Compound  Symmetry  Method  Computed band gap E_g [eV]
Au4ZnIn2Sn3  P3m1, No. 156  r²SCAN  0.0